First-principles data

HfO₂:Al (Pca2₁, 6.25% cation-site substitution, 1.56% of O sites vacant for charge balance), (111) layer under equibiaxial strain of +2%, one Hf₃₀Al₂O₆₃ special quasi-random cell, domain-wall-free switching through Pbcm with oxygen displaced across the cation layers
functional: r²SCAN+rVV10
average anion displacement relative to the cations: 0.832 angstrom
Z* of an anion averaged over its travel: -2.04 e

polar orthorhombic (Pca21) Hf0.5Zr0.5O2 with Gd on 6.25% of the cation sites, Si on 3.12% of the cation sites and compensating vacancies on 1.56% of the O sites, stress-free, one quasi-random Zr15Hf14Gd2SiO63 cell, uniform polarization reversal with the polar and spacer layers swapping roles
functional: r²SCAN+rVV10
remark: includes an atom's hop to another site
average anion displacement relative to the cations: 0.470 angstrom
Z* of an anion averaged over its travel: -1.95 e

cation-codoped polar orthorhombic ZrO₂ containing Lu (12.5% of cation sites) and Ta (12.5% of cation sites), σ = 0, Zr₂₄Lu₄Ta₄O₆₄ SQS (one configuration), homogeneous P reversal through P4_2/nmc
functional: r²SCAN+rVV10
average anion displacement relative to the cations: 0.572 angstrom
Z* of an anion averaged over its travel: -1.97 e

wurtzite GaN with 16.7% La on the cation sublattice, film orientation (0001), biaxial strain 0%, one Ga₄₀La₈N₄₈ SQS, switching path: uniform, via layered hexagonal
functional: r²SCAN+rVV10
average anion displacement relative to the cations: 1.280 angstrom
Z* of an anion averaged over its travel: -2.97 e

polar orthorhombic (Pca21) ZrO2, (111) film at +3% biaxial strain, uniform polarization reversal through the tetragonal structure
functional: r²SCAN+rVV10
remark: the tetragonal structure is no minimum here, so the path may pass by others
average anion displacement relative to the cations: 0.478 angstrom
Z* of an anion averaged over its travel: -1.95 e

polar orthorhombic (Pca21) ZrO2 with Y on 6.25% of the cation sites and compensating vacancies on 1.56% of the O sites, (111) film at 0% biaxial strain, one quasi-random Zr30Y2O63 cell, uniform polarization reversal with the polar and spacer layers swapping roles
functional: r²SCAN+rVV10
average anion displacement relative to the cations: 0.524 angstrom
Z* of an anion averaged over its travel: -1.97 e

GaN (wurtzite), Mg content 8.33% and Ti content 8.33% of cation sites, zero stress, single Ga₄₀Mg₄Ti₄N₄₈ SQS, homogeneous polarization switching via the nonpolar h-BN-like phase
functional: r²SCAN+rVV10
average anion displacement relative to the cations: 1.252 angstrom
Z* of an anion averaged over its travel: -3.00 e

cation-codoped polar orthorhombic HfO₂ containing Ga (12.5% of cation sites) and Nb (12.5% of cation sites), zero external stress, single Hf₂₄Ga₄Nb₄O₆₄ SQS cell, concerted ferroelectric switching by O migration across the cation layers via Pbcm
functional: r²SCAN+rVV10
average anion displacement relative to the cations: 0.795 angstrom
Z* of an anion averaged over its travel: -2.03 e